formula; space group; theory; Fröhlich scattering fraction for electrons in the impurity-free crystal at 900 K [%]; n-type power factor anisotropy at 900 K (AMSET, best-axis peak over worst-axis value at the same doping); maximum n-type power factor along the best axis at 900 K (AMSET) [μW/(cm K²)]; electrical conductivity at an electron concentration of 10¹⁹ cm⁻³ and 900 K (AMSET) [S/cm]; AMSET carrier mobility at an n-type doping level of 10¹⁹ cm⁻³ and T = 900 K [cm²/(V s)]
yttrium hafnate pyrochlore; -; AMSET without the carriers' screening of phonons (r2SCAN's bands fitted to HSE06's, with spin-orbit coupling); 99; 1.0; 1.7; 6; 3
Cd3Te2S; P3m1; AMSET without the carriers' screening of phonons (r2SCAN's bands fitted to HSE06's, with spin-orbit coupling); 96; 1.0; 4.5; 103; 65
CaBi2O4; C2/m; AMSET without the carriers' screening of phonons (r2SCAN's bands fitted to HSE06's, with spin-orbit coupling); 99; 3.2; 3.7; 7; 5
cubic cadmium selenide; F-43m; AMSET without the carriers' screening of phonons (r2SCAN's bands fitted to HSE06's, with spin-orbit coupling); 95; 1.0; 4.6; 132; 83
ordered Mg0.25Zn0.75S; P-43m; AMSET without the carriers' screening of phonons (r2SCAN's bands fitted to HSE06's, with spin-orbit coupling); 95; 1.0; 4.1; 52; 33
chalcopyrite MgSnP2; -; AMSET without the carriers' screening of phonons (r2SCAN's bands fitted to HSE06's, with spin-orbit coupling); 92; 1.7; 43.9; 79; 49
Y6TeO12; R-3; AMSET without the carriers' screening of phonons (r2SCAN's bands fitted to HSE06's, with spin-orbit coupling); 99; 1.7; 1.4; 3; 2